Computed values

## monoclinic Ag1 Cl8 Pu2 Tl1 (P2/m, no. 10)
HSE results
calculated energy band gap: 3.4 eV

## monoclinic Ge1 O5 Sn1 Sr1 (C2/c, no. 15)
HSE results
calculated energy band gap: 4.3 eV

## triclinic Co1 Nb2 S6 (P-1, no. 2)
HSE results
calculated energy band gap: 0.3 eV

## monoclinic C1 Ca1 F1 (C2/m, no. 12)
HSE results
calculated energy band gap: 5.1 eV

## tetragonal Ca1 N1 O1 Y1 (P4/mmm, no. 123)
HSE results
calculated energy band gap: 1.8 eV

## monoclinic Ba1 Ge1 Li2 S3 Se1 (Cm, no. 8)
HSE results
calculated energy band gap: 3.0 eV

## triclinic Br8 Cs1 In1 Pb2 (P-1, no. 2)
r2SCAN+rVV10 results
calculated energy band gap: 2.9 eV

## triclinic Rb2 S1 Sn1 Te2 (P-1, no. 2)
HSE results
calculated energy band gap: 2.4 eV

## NiFeTe2 (P-4m2)
r2SCAN+rVV10 results
calculated energy band gap: 0.0 eV

## Li2SmSbSe4 (P2/m)
HSE results
remark: 4f levels left out
calculated energy band gap: 1.5 eV

## K2NpI4Cl2 (C2/m)
r2SCAN+rVV10 results
calculated energy band gap: 1.4 eV

## monoclinic As2 O2 Pu3 (C2/m, no. 12)
r²SCAN results
calculated energy band gap: 0.0 eV